First-principles data

ScNiSi2 in Cmcm
functional: r²SCAN
formation energy: -0.7 eV/atom

LiSr3BeAs3 in P21/m
functional: r2SCAN+rVV10
formation energy: -1.2 eV/atom

LiSrAs in P63/mmc
functional: GGA-PBE
theoretical band gap: 1.2 eV

U2Be in P6/mmm
functional: r²SCAN
shear modulus: 196 GPa
Young's modulus: 430 GPa

LuPtGa in P-62m
functional: r²SCAN
volume: 19 Å³/atom

Mn3VO3F3 in R3
functional: r2SCAN+rVV10
formation energy: -2.5 eV/atom

BaB2O2F4 in P21/c
functional: DD-r2SCANH with spin-orbit coupling
theoretical band gap: 10.7 eV

CrMoO3F3 in R3
functional: r2SCAN+U
bulk modulus: 32 GPa

YRhSi in P4/nmm
functional: r²SCAN
density: 6.48 g/cm³
energy above competing phases: 43 meV/atom
cohesive energy: 5.81 eV/atom
states at Fermi level: 0.42 per eV per atom

RbPmF4 in P4/mmm
functional: r²SCAN
remark: 4f moments left out
magnetic moment: 0.0 μB/atom

Rb3VSe4 in I-43m
functional: r2SCAN+rVV10
volume: 34 Å³/atom

CuCoTiO4 in Imma
functional: r²SCAN
density: 5.20 g/cm³
energy above competing phases: 127 meV/atom
cohesive energy: 5.46 eV/atom